DFT results

Calculations on a top Si atom (originally bonded to 4 O) carrying 3 hfac (the surface has 3 H on its O atoms) on amorphous SiO2 with 1.4 free OH per nm² (1.45 nm² cell) with r2SCAN+rVV10 (remark: a state is an ion pair, not a neutral adsorbed molecule; a state may be metastable; another Si also takes a fifth neighbour, which the equation doesn't show; crowded by its periodic images; one patch of a glass that a learned potential made; the site is in a strained three-membered ring; the surface is metastable, as it has a lower form) yield an outward atomic displacement of Si of 1.94 angstrom and a number of remaining Si–surface bonds of 0. With r2SCAN molecular dynamics, we obtain for the Si PKA in N2OSi2 (sinoite-type, a > b > c, 3 N + 1 O coordinated site, 200 atoms, T = 0 K, PKA direction [-1 0.3 -0.33], 23° off the closest bond, passing 0.6 Å from the O atom 1.5 Å ahead, one run with a 32.6 eV recoil) a minimum O–Si distance reached in the cell of 1.17 angstrom and a Si–Si distance of closest approach in the simulation cell of 2.35 angstrom. Calculations on the reaction ZrCp2Cl2* + Al(C2H5)2* → ZrCp2Cl* + Al(C2H5)2Cl* on Al-terminated D023-ZrAl3(110) with harmonic transition-state theory on optB88-vdW//rev-vdW-DF2 (remark: the same calculation in rev-vdW-DF2 missed its lab check on barriers; only an estimate, as no saddle converged; a reactant or product has no intact minimum) yield a log10 k_b (s⁻¹ per site, unit coverages) at 300 °C of 3.1. With HSE06 on r2SCAN geometries, we obtain for an O atom (bonded to 2 Ga and 1 Zn; to 2 Ga without the defect; 3.67 Å from the defect) at an O vacancy with one H 3.6 Å away (charge -1; as H on metal; the missing O was bonded to 2 Ga and 1 Zn; the metals nearest to the vacant site are Ga at 1.5 Å, Ga at 1.6 Å, Zn at 2.1 Å, Ga at 3.2 Å and Ga at 3.2 Å) in amorphous Ga-Zn oxide (Ga:Zn = 2:1) (remark: such values missed their lab check; a learned potential made the glass; metals trap two of the electrons; includes a lasting rearrangement of the glass) a C_Q(¹⁷O) of -5.27 MHz. With B3LYP-D4/C-PCM, we obtain for the second intermediate in the aqueous cleavage of the Si-Si bond of SiH(SiH3)2-SiH3 (a cluster model of silicon) by HF2⁻ (1 further explicit water, etchant at 1 mol/L, associative path; at this point: with the bond broken and a new group on the center) a Si–Si distance to the leaving group of 3.691 angstrom, a d(Si–F) of the new bond of 1.679 angstrom and a ∠(new ligand–central atom–leaving group) of 172 deg. Calculations on SiH2I2(a) → SiH2I(a) + I(a) on Si-terminated Mo3Si(110) predosed to a coverage of 17.0 O atoms/nm² (1.35 nm² surface supercell) with harmonic transition-state theory on optB88-vdW//rev-vdW-DF2 (remark: the same calculation in rev-vdW-DF2 missed its lab check on clean surfaces' barriers; the surface itself rearranges; the layer rearranges into a lower form than its reference; it may split as it lands; the layer has a lower arrangement that the search missed; counts from the reactant's rearranged layer; the top may be too high, as its layer is in a higher form than the reactant's; the search may have missed a lower arrangement of the layer; may include a further rebuilding of the surface; only an estimate, as no saddle converged) yield a log10 of the forward rate coefficient in s⁻¹ at 200 °C of -0.5, a log10 of the forward rate coefficient in s⁻¹ at 300 °C of 1.9 and a log10 of the forward rate coefficient in s⁻¹ at 400 °C of 3.6. Calculations on an ordered monolayer of the aminosilane C10H16F9NSi (O-H* + R-SiMe2(NMe2) → O-SiMe2R* + HNMe2, R = 1H,1H,2H,2H-perfluorohexyl) on α-Al2O3(0001) (hydroxylated, 15.3 μ-OH/nm²) with r2SCAN+rVV10 on rev-vdW-DF2 geometries (remark: this kind of calculation missed its lab check) yield a grafting density giving the lowest per-molecule energy (of 2.04, 2.56 and 3.41) of 2.04 molecules/nm². With ωB97X-D3(BJ), we obtain for the gas-phase protolysis Ti(CH3)2Cp2 + CH3OH → Ti(CH3O)(CH3)Cp2 + CH4 a ΔS‡(298 K, 1 bar) relative to separated reactants on the singlet surface of -187.2 J/(mol K) and a zero-point energy correction to the activation enthalpy from separated reactants (singlet pathway) of 1.0 kJ/mol. With HSE06, we obtain for Ga on Mg's site next to Sc on Mg's site in MgO (Fm-3m) (charge +1, spin 1/2, about C2v symmetry, nucleus: Mg with 6 O at 2.07 to 2.11 Å, 4.24 Å from the atom with the most spin, mean of 2 alike) (remark: this charge is never the stable one) a ²⁵Mg quadrupolar coupling constant C_Q of -1.78 MHz, an asymmetry parameter of the electric-field-gradient (EFG) tensor of 0.04, a net unpaired spin inside the atomic Voronoi polyhedron of 0.009 electrons, a net s-electron spin within the atom's projector augmented-wave sphere of 0.003 electrons, a site-projected net spin of p character (PAW sphere) of 0.002 electrons and a d-projected spin magnetization within the atom's PAW sphere of 0.001 electrons. Calculations on an ordered monolayer of the alcohol C10H5F17O (R-OH → RO* + ½ H2, R = 1H,1H,2H,2H-perfluorodecyl) on clean Rh(111) (packing density 2.68 molecules/nm², 1 per supercell) with rev-vdW-DF2 (remark: this kind of calculation missed its lab check; such tilts were far too large) yield a cant angle of the chains from the surface normal of 50 deg. Calculations on Sr,Ta-codoped polar orthorhombic HfO2 (Pca2₁) with 3.12% Sr and 6.25% Ta on the cation sites (zero pressure, single Hf29Ta2SrO64 SQS realization, uniform (no nucleation or domain walls) switching through the tetragonal phase) with r2SCAN+rVV10 (remark: this method missed its lab check; real films switch at far lower fields) yield a theoretical intrinsic coercivity from the steepest slope of the polarization-reversal path, forward of 16.0 MV/cm and an ideal coercive field from the steepest point of the switching energy profile, backward of 16.0 MV/cm. With ωB97M-V without VV10//ωB97X-D3(BJ), we obtain for gaseous As(NH2)(NHtBu)2 (name: aminobis(tert-butylamino)arsine) (remark: not checked against measurements) an orientationally averaged static electronic polarizability of 23.7 Å³. Calculations on the band of the rock of CH3 bonded to N (the 2nd highest in wavenumber of 3 such; one mode per cell) at the reacting site after the step N-H* + Mo(NtBu)2(NMe2)2 → N-Mo(NtBu)2(NMe2)* + HNMe2 on β-Si3N4(0001) covered with NH2 (6.0 nm⁻²) and NH (6.0 nm⁻²) (1.5 nm² supercell) with r2SCAN+rVV10 (remark: not checked against measurements; the product may have lower forms) yield an IR band intensity per simulation cell (electric field along the surface normal) of 1.6 km/mol. Calculations on the Se(P)-H(i) associate in zinc-blende InP (F-43m) (charge 0, C3v symmetry, local vibrational mode: the highest of 2 found about its light atoms, mainly a stretch of In-H) with RPBE at r2SCAN's lattice (remark: rough, as the stretch pulls hard on its neighbours) yield a harmonic vibrational frequency (64-site supercell, single k-point) of 1258 cm-1. With transition-state theory on r2SCAN+rVV10, we obtain for a single Na adatom on clean AlN(10-10) (remark: this method missed its lab check on barriers; only a scale, as the barrier is under 3 kT) a surface-diffusion hop rate per path, lowest-barrier direction, 25 °C of 4.6e+11 s⁻¹, a surface-diffusion hop rate per path, lowest-barrier direction, 100 °C of 6.3e+11 s⁻¹, a surface-diffusion hop rate per path, lowest-barrier direction, 250 °C of 9.1e+11 s⁻¹ and a surface-diffusion hop rate per path, lowest-barrier direction, 400 °C of 1.1e+12 s⁻¹. Calculations on the In(Hf)-H(i) associate in monoclinic HfO2 (spin magnetic moments of 1 and 0 μB in charge states +1 and 0, respectively) with HISS (remark: such values missed their lab check) yield an effective phonon energy ħΩ in charge state +1, along the +1/0 configuration coordinate of 28 meV, a relaxation energy in charge state 0, from the equilibrium geometry of charge state +1 of 1.64 eV, a Huang–Rhys S of the final charge state 0 after a vertical transition at the geometry of charge state +1 of 47, an effective phonon energy ħΩ in charge state 0, along the +1/0 configuration coordinate of 31 meV and a FWHM at 0 K of the luminescence from electron capture by a centre of charge +1 of 0.61 eV.